## freestanding Hf0.5Zr0.5O2 membrane with (111) faces and 10 cation layers, derived from the polar oIII polymorph (Pca2_1), polar axis c, Hf and Zr in alternate planes, with 1 × (OH⁻ added on the positive face and H⁺ added on the negative face) per 45 Å² cell
r2SCAN+rVV10 results
remark: not checked against measurements
layer-averaged bond length for cation layer 1 (layer 1 at the positive polar face): 2.140 Å
layer-averaged bond length for cation layer 2 (layer 1 at the positive polar face): 2.139 Å
layer-averaged bond length for cation layer 3 (layer 1 at the positive polar face): 2.140 Å
layer-averaged bond length for cation layer 4 (layer 1 at the positive polar face): 2.140 Å
layer-averaged bond length for cation layer 5 (layer 1 at the positive polar face): 2.140 Å
layer-averaged bond length for cation layer 6 (layer 1 at the positive polar face): 2.140 Å